First-principles data

According to PBE+D3, Br<sub>5</sub>CdClCs<sub>2</sub>Sn (space group Amm2) has a calculated smallest direct gap of 1.667 eV.